- HgZnS$_{2}$ in I-42d, No. 122, at 4.5 GPa: MACE-MPA-0 (machine-learned potential) volume 22 Å³ per atom